Computed values

Ba3O2(O2) [I4/mmm] by r²SCAN -> magnetization M 0.00 μ_B/atom